Computed values

| crystal | symmetry | system | method | remark | result |
|---|---|---|---|---|---|
| adsorption structure of HfI₄ on bare, non-hydroxylated m-ZrO₂(1̄11) | - | adsorbed as the whole molecule, 0.75 per square nanometre | r²SCAN+rVV10 | - | net charge of the adsorbed species by Bader partitioning -0.04 e; adsorption-induced vacuum level shift 1.01 eV |
| 4H-SiC | P6₃mc | scandium substitutional on silicon neighboring a vacant carbon site, 4H polytype, charge -2, spin 1/2, on the hexagonal site of C and the quasi-cubic site of Si, about Cs symmetry, nucleus: Sc with 4 C at 2.18 to 2.95 Å, part of the defect and with the most spin | DD-PBE0 on HSE06 geometries | - | ∫(ρ↑ − ρ↓) dV over the atom's Voronoi cell 0.213 electrons |
| RuTi | Pm-3m | Sn migration by the vacancy mechanism, on Ti's site, paired with a vacancy of Ti | r²SCAN | not checked against measurements; an upper bound; activation energies built on it missed their lab check | migration energy for three-dimensional diffusion 2.68 eV; highest saddle-point energy for solute jumps, relative to the most stable solute–vacancy pair 2.64 eV |
| Al₂O₃/In₀.₅Ga₀.₅As(001) stack (As-terminated substrate) | - | Ga atom (bonded to 3 As at 2.41 to 2.45 Å; 3.5 Å from the defect's centre; 2.9 Å into the In0.5Ga0.5As from the interface) at an As dangling bond (backed by one As, one Ga and one In) with O in place of the As (charge 0; 1.5 Å into the In0.5Ga0.5As from the interface) in a stack | PBEsol ΔSCF on HSE06 geometries | atoms' shifts narrowly missed their lab check; one small model of the interface; the alloy is an ordered stand-in | Ga 2p BE shift vs. the same atom without the defect 0.23 eV; initial-state contribution to the Ga 2p core-level shift relative to the same atom without the defect 0.25 eV; final-state contribution to the Ga 2p core-level shift relative to the same atom without the defect -0.02 eV |
| amorphous oxide of Ga and Zn in the atomic ratio 1:1 | - | O atom (neighbours Ga at 1.82 Å (which has 4 O), Ga at 1.94 Å (3 O), Ga at 1.96 Å (5 O); 2.8 Å from the defect) at an O vacancy (charge 0; the missing O was bonded to 3 Ga; nearest metals Ga at 1.5 Å, Ga at 1.7 Å, Ga at 2.7 Å, Zn at 3.1 Å and Zn at 3.2 Å), 1 eV broadening, energies calibrated against the measured ZnO peak | r²SCAN with half a core hole | such values missed their lab check; a learned potential made the glass | E_onset (O K-edge, σ = 0.25 Mb) 532.61 eV; centre of gravity of the oxygen K-edge X-ray absorption spectrum over 528–548 eV 539.09 eV; E_peak (O K-edge XAS, peak 1 of 3) 535.9 eV; O K-edge XAS peak position (peak 2 of 3) 540.2 eV; oxygen K-edge NEXAFS peak position (3rd peak out of 3) 546.7 eV |
| gaseous SiF3(OPh) | - | name: trifluoro(phenoxy)silane | G0W0@ωB97X-D3(BJ)//ωB97X-D3(BJ) | - | binding energy of occupied level 1, counted from the highest, with levels of like energy grouped 9.2 eV; binding energy of occupied level 2, counted from the highest, with levels of like energy grouped 9.7 eV; binding energy of occupied level 3, counted from the highest, with levels of like energy grouped 12.5 eV; binding energy of occupied level 4, counted from the highest, with levels of like energy grouped 12.6 eV; binding energy of occupied level 5, counted from the highest, with levels of like energy grouped 13.2 eV; binding energy of occupied level 6, counted from the highest, with levels of like energy grouped 13.8 eV |
| amorphous In-Ga oxide (In:Ga = 1:1) | - | O atom (bonded to 3 Ga at 1.88 to 1.97 Å), defect-free, quenched sample 8 | HSE06 on r²SCAN geometries | such values missed their lab check; a learned potential made the glass | oxygen-17 quadrupolar coupling C_Q 5.45 MHz |
| H interstitial in an amorphous In-Sn mixed oxide (In:Sn = 5:1 by moles of metal) | - | simulation cell of 155 atoms, sample ID 3 | HSE06 | a learned potential made the glass; not checked against measurements; the RPA puts such levels lower in energy | (+1/-1) transition level below the conduction band minimum (most stable site for each charge state, hydride only for charge -1) -1.39 eV; CTL (+1/-1) depth from the CBM, most stable site at each charge -0.85 eV |
| SiO₂ with an underlying Si₃N₄ layer | - | Si atom (bonded to 4 O at 1.62 to 1.64 Å; 2.8 Å from the defect's centre; 3.7 Å into the amorphous SiO2 from the other interface) at an O vacancy (charge +2; 5.1 Å into the amorphous SiO2 from the interface) in a stack | HSE06 ΔSCF | atoms' shifts narrowly missed their lab check; one small model of the interface; the frozen core made Si's shifts 12% too large in test molecules; includes this model's interface dipole | EB − ⟨EB⟩ for Si 2p (average taken inside the amorphous Si₃N₄ without the defect) 2.86 eV |
| a CuInP2S6-type monolayer of CuAlP2S6 | - | in a form with no polar shift, on its own relaxed lattice | r²SCAN | not checked against measurements | relative energy with respect to the polar structure 193.09 meV per 10-atom cell |
| GaAlSb₂ | P4̄m2 | interstitial magnesium, atomically ordered alloy, each species in equilibrium with its pure elemental phase | HSE06 | a lower state may be missing; the guest may have taken a host atom's site; not checked against measurements | formation energy for EF in the middle of the band gap 1.06 eV; thermodynamically stable charge state at EF = E_VBM + Eg/2 0.00 e; energy of formation for net charge 0 with the electron chemical potential at the VBM 1.06 eV |
| subsurface N_i in Al₃Ti(110) (Al termination) | - | 7 N* per cell, areal density 10.0 nm⁻², weakest-binding one moved to its minimum-energy site 2.15–5 Å under the surface, other N* staying adsorbed | RPBE on rescaled rev-vdW-DF2 geometries | the same calculation in rev-vdW-DF2 missed its lab check on pure metals; the layer reconstructs the surface, and other reconstructions may be lower; a whole plane shifted sideways, so it may depend on the slab's size; reference state: metastable, as a structure with a displaced host atom lies over 1 eV lower | energy referenced to nitrogen adsorbed on the surface 0.09 eV |
| GaP | F-43m | Ni on Ga's site at the Ga core of the perfect 60° dislocation, Burgers vector 1/2⟨110⟩, line along ⟨110⟩, glide plane (111), core structure: glide set, with a 5/7 ring and a single period, one defect per 15.4 Å of line | r²SCAN | - | dNN(Ni) at the dislocation core, q = 0 2.25 angstrom; Löwdin atomic charge of Ni at the dislocation core (defect charge state 0) 0.69 e; Hirshfeld μ(Ni), core site, charge state 0 0.68 μB; separation between the most favourable binding site and the centre of the dislocation core in charge state 0 0.9 angstrom; ΔV/V (Voronoi) of its most favorable site in the clean core (q = 0) 18.7 % |
| amorphous In-Ga-Zn oxide (In:Ga:Zn = 1:4:1) | - | O atom (of a hydroxyl; neighbours Ga at 1.94 Å (which has 5 O), In at 2.09 Å (5 O); H at 0.987 Å; 0.99 Å from the defect) at interstitial H (charge +1; as a hydroxyl; nearest metals Ga at 2.4 Å, Ga at 2.6 Å, In at 2.6 Å, Ga at 2.8 Å and Ga at 2.9 Å), 1 eV broadening, energy scale calibrated to ZnO's measured peak | r²SCAN with a full core hole | such values missed their lab check; a learned potential made the glass; includes a lasting rearrangement of the glass | E_onset (O K-edge, σ = 0.25 Mb) 533.05 eV; centre of gravity of the oxygen K-edge X-ray absorption spectrum over 528–548 eV 539.81 eV; E_peak (O K-edge XAS, peak 1 of 3) 534.5 eV; O K-edge XAS peak position (peak 2 of 3) 538.8 eV; oxygen K-edge NEXAFS peak position (3rd peak out of 3) 541.5 eV |
| interstitial H in amorphous In-Si-Zn-O with an In:Si:Zn atomic ratio of 3:1:2 | - | - | HSE06 (relaxed in HSE06) | a learned potential made the glass; not checked against measurements | σ(Em,min) over sites, proton hop to another O, q = +1 0.24 eV |
| CaAg₂ | Imma | - | HSE06 | not checked against measurements | Sharvin conductance per unit area through the (001) plane 0.490 ×10¹⁵ S/m²; Sharvin conductance per unit area through the (100) plane 0.567 ×10¹⁵ S/m²; Sharvin conductance per unit area through the (010) plane 0.434 ×10¹⁵ S/m²; Sharvin conductance per unit area through the (110) plane 0.560 ×10¹⁵ S/m²; Sharvin conductance per unit area through the (101) plane 0.559 ×10¹⁵ S/m²; Sharvin conductance per unit area through the (011) plane 0.457 ×10¹⁵ S/m² |